Simulation summary

We ran RPBE on r²SCAN geometries on the recoil ejection of O from the surface of clean MgO(100) surface (O recoil perpendicular to and away from the surface, outermost site, 5 O–Mg surface bonds, cell area 1.41 nm², 0 K) (remark: not checked against measurements) and found that its frozen-atom removal energy (to take neutral O far away with every atom frozen) is 8.68 eV.
We ran r²SCAN on the recoil ejection of O from the surface of bare m-ZrO₂(1̄11) surface (O recoil perpendicular to and away from the surface, outermost site, 2 O–Zr surface bonds, cell area 1.33 nm², 0 K) (remark: not checked against measurements) and found that its frozen-atom removal energy (to take neutral O far away with every atom frozen) is 9.42 eV.
When the recoil ejection of W from the surface of initially bare W(110), then modified (added H: 14.2 per nm²) (kick along the outward normal to the W atom, which has 10 W-W and 3 W-H bonds to the surface and lies 1.10 Å below the highest atom, 0.85 nm² cell at 0 K) is calculated with PBEsol on r²SCAN geometries (remark: the same calculation in r2SCAN missed its lab check on differences between elements' cohesive energies; the free atom's calculated spin isn't the real one's), the frozen-atom removal energy (to take neutral W far away with every atom frozen) is 11.41 eV.
When the recoil ejection of CH3 from the surface of amorphous SiO2 with 4.1 Si-CH3 per nm² (COM kick to CH₃ along the outward normal, 1 C-Si bond to slab, group's C at depth 0.82 Å from topmost atom, A_cell = 1.45 nm², T = 0 K) is calculated with r²SCAN+rVV10 on r²SCAN geometries (remark: not checked against measurements; a learned potential made the glass), the frozen-atom removal energy (to take neutral CH3 far away with every atom frozen) is 4.53 eV.
We ran r²SCAN+rVV10 on r²SCAN geometries on the recoil ejection of Br from the surface of clean Cu(111) + 9.1 Br/nm² (Br recoil perpendicular to and away from the surface, outermost site, 1 Br–Cu surface bond, cell area 0.66 nm², 0 K) (remark: the same calculation in r2SCAN missed its lab check on differences between elements' cohesive energies) and found that its frozen-atom removal energy (to take neutral Br far away with every atom frozen) is 2.49 eV.
We ran r²SCAN on the recoil ejection of F from the surface of HF-modified H:Si₀.₅Ge₀.₅(100)-(2×1) (0.8 added HF/nm², originally one H per dimer atom) (momentum imparted along the outward normal to F lying 0.76 Å below the uppermost atom and held to the surface by 1 F-Si bond, 1.22 nm² surface cell at 0 K) (remark: not checked against measurements) and found that its frozen-atom removal energy (to take neutral F far away with every atom frozen) is 5.97 eV.
We ran r²SCAN+rVV10 on r²SCAN geometries on the recoil ejection of O from the surface of initially bare TiN(100), then modified (N replaced by O: 5.6 per nm²) (outward normal impulse on the oxygen atom, bound to the surface via 5 titanium neighbors and recessed 0.16 Å from the highest atom, 0.71 nm² simulation cell at 0 K) (remark: not checked against measurements) and found that its frozen-atom removal energy (to take neutral O far away with every atom frozen) is 8.33 eV.
We ran r²SCAN+rVV10 on r²SCAN geometries on the recoil ejection of SiH2 from the surface of H-covered Si(111) (one H on each first-layer Si) after incorporating 1.7 HCl units per nm² of surface (whole SiH₂ group kicked along the outward surface normal, 2 Si–Si bonds to the surface, group's Si atom 0.93 Å below the topmost atom, 1.15 nm² cell, 0 K) (remark: the same calculation in r2SCAN missed its lab check on differences between elements' cohesive energies) and found that its frozen-atom removal energy (to take neutral SiH2 far away with every atom frozen) is 5.07 eV.
When the recoil ejection of O from the surface of bare α-Al2O3(0001) (outward normal impulse on the oxygen atom, bound to the surface via 3 aluminum neighbors and recessed 0.14 Å from the highest atom, 1.37 nm² simulation cell at 0 K) is calculated with HSE06 on r²SCAN geometries (remark: not checked against measurements), the frozen-atom removal energy (to take neutral O far away with every atom frozen) is 8.97 eV.
When the recoil ejection of NH from the surface of β-Si3N4(0001) with 6.0 Si-H and 6.0 NH per nm² (1.50 nm² cell, 0 K, initial velocity along the outward normal given to the whole NH unit, which is anchored by 2 N-Si bonds and whose N sits 1.22 Å below the top atom) is calculated with r²SCAN (remark: not checked against measurements), the frozen-atom removal energy (to take neutral NH far away with every atom frozen) is 7.38 eV.
When the recoil ejection of H from the surface of Ru(0001), with a full layer of H in fcc hollows (H recoil perpendicular to and away from the surface, outermost site, 3 H–Ru surface bonds, cell area 1.01 nm², 0 K) is calculated with r²SCAN (remark: this method missed its lab check on differences between elements' cohesive energies), the frozen-atom removal energy (to take neutral H far away with every atom frozen) is 2.90 eV.
When the recoil ejection of As from the surface of clean GaAs(110) surface (As recoil perpendicular to and away from the surface, outermost site, 3 As–Ga surface bonds, cell area 1.35 nm², 0 K) is calculated with r²SCAN (remark: not checked against measurements), the frozen-atom removal energy (to take neutral As far away with every atom frozen) is 5.75 eV.
We ran HSE06 on r²SCAN geometries on the recoil ejection of O from the surface of bare m-HfO₂(1̄11) surface (outward normal impulse on the oxygen atom, bound to the surface via 3 hafnium neighbors and recessed 0.46 Å from the highest atom, 1.31 nm² simulation cell at 0 K) (remark: not checked against measurements) and found that its frozen-atom removal energy (to take neutral O far away with every atom frozen) is 9.36 eV.
We ran PBEsol on r²SCAN geometries on the recoil ejection of O from the surface of bare α-MoO3(010) (kick along the outward normal to the O atom, which has 1 O-Mo bond to the surface and is outermost, 1.29 nm² cell at 0 K) (remark: not checked against measurements; may be a few % off, from the pseudopotentials) and found that its frozen-atom removal energy (to take neutral O far away with every atom frozen) is 7.63 eV.
We ran r²SCAN+rVV10 on r²SCAN geometries on the recoil ejection of C from the surface of clean TaC(100) surface (C recoil perpendicular to and away from the surface, outermost site, 5 C–Ta surface bonds, cell area 0.79 nm², 0 K) (remark: not checked against measurements) and found that its frozen-atom removal energy (to take neutral C far away with every atom frozen) is 8.96 eV.
When the recoil ejection of GeCl from the surface of Ge(100)-(2×1), with one Cl on each dimer atom (kick along the outward normal to the group GeCl as a whole, which has 3 Ge-Ge bonds to the surface and whose Ge lies 2.03 Å below the highest atom, 1.28 nm² cell at 0 K) is calculated with r²SCAN (remark: this method missed its lab check on differences between elements' cohesive energies), the frozen-atom removal energy (to take neutral GeCl far away with every atom frozen) is 4.82 eV.
We ran HSE06 on r²SCAN geometries on the recoil ejection of CH from the surface of 4H-SiC(000-1), with one H on each top C atom (kick along the outward normal to the group CH as a whole, which has 3 C-Si bonds to the surface and whose C lies 1.10 Å below the highest atom, 0.98 nm² cell at 0 K) (remark: not checked against measurements) and found that its frozen-atom removal energy (to take neutral CH far away with every atom frozen) is 10.57 eV.
When the recoil ejection of N from the surface of bare cubic TaN(100) (N recoil perpendicular to and away from the surface, outermost site, 5 N–Ta surface bonds, cell area 0.77 nm², 0 K) is calculated with r²SCAN+rVV10 on r²SCAN geometries (remark: not checked against measurements; r2SCAN probably overstates the slab's magnetism), the frozen-atom removal energy (to take neutral N far away with every atom frozen) is 7.56 eV.
When the recoil ejection of CH from the surface of diamond(111), with one H on each top C atom (whole CH group kicked along the outward surface normal, 3 C–C bonds to the surface, group's C atom 1.10 Å below the topmost atom, 0.88 nm² cell, 0 K) is calculated with r²SCAN+rVV10 on r²SCAN geometries (remark: the same calculation in r2SCAN missed its lab check on differences between elements' cohesive energies), the frozen-atom removal energy (to take neutral CH far away with every atom frozen) is 11.97 eV.
We ran HSE06 on r²SCAN geometries on the recoil ejection of Ga(OH) from the surface of rearranged form of amorphous InGaZnO4 with OH (1.16 nm² cell, 0 K, initial velocity along the outward normal given to the whole Ga(OH) unit, which is anchored by 3 Ga-O bonds and whose Ga sits 2.48 Å below the top atom) (remark: not checked against measurements; a learned potential made the glass) and found that its frozen-atom removal energy (to take neutral Ga(OH) far away with every atom frozen) is 8.88 eV.